First-principles data

| crystal | space group | method | result |
|---|---|---|---|
| manganese (Mn) | C2/m, No. 12 | r2SCAN meta-GGA | average partial charge on manganese by Bader partitioning 0.00 e |
| Ca8Ir2Zn | Cm | r2SCAN meta-GGA | number of electrons in occupied 5d states per Ir atom 8.9; DOS-weighted average of E − EF over occupied Ir 5d states -2.01 eV; number of electrons in occupied 3d states per Zn atom 10; DOS-weighted average of E − EF over occupied Zn 3d states -7.18 eV |
| Sr3Pd2Al9 | Immm, No. 71 | r2SCAN meta-GGA | width of the hyperbolic frequency range 0.00 eV; mean interband ε″ (800–2500 nm) 39 |
| Cu5Zn4Ga | P4/mmm, No. 123 | r2SCAN meta-GGA | ΔEf -0.09 eV/atom |